DFT (r2SCAN) run on Ti₅Ge₂N₈ (R-3m, #166) finished: density = 5.29 g/cm³, decomposition energy (negative if stable) = 40 meV per atom, atomisation energy per atom = 5.96 eV per atom, DOS(EF) = 0.32 per eV per atom
DFT (r2SCAN) run on Zr₆ON₂ (Pnnm, #58), (213) slab finished: work function Φ = 3.15 eV
DFT (r2SCAN) run on ZnMoO₄ (P2/c, #13), (010) slab finished: specific surface energy = 0.40 J/m^2
hybrid DFT (HSE06) run on Li₂Nb₄O₁₁ (R-3c, #167) finished: optical dielectric constant = 4.96, lowest optical phonon frequency at Γ = -99 cm-1, wavenumber of the highest vibrational mode at the Brillouin zone center with TO–LO splitting = 914 cm-1
HSE06 with spin-orbit coupling where it matters, at 300 K run on K₂NbSbO₆ (Fm-3m, #225), carriers: electrons finished: conduction-band DOS effective mass from HSE06 = 0.71 m0
r2SCAN+rVV10 run on In₄Se (I4/m, #87) finished: heat of formation = -0.15 eV per atom
DFT (r2SCAN) run on Li₄LuSc₃C₂O₄ (R-3m, #166) finished: static εr = 42.0
r2SCAN+U run on Cu₅O₂(AsO₄)₂ (P-1, #2) finished: density = 5.30 g/cm³, decomposition energy (negative if stable) = 8 meV per atom